| Formula | Space group | Method | Largest principal value of the r2SCAN BTE lattice thermal conductivity tensor at room temperature [W/m-K] |
|---|---|---|---|
| MgGa2Te2Se2 | C2 | DFT-r2SCAN | 6.07 |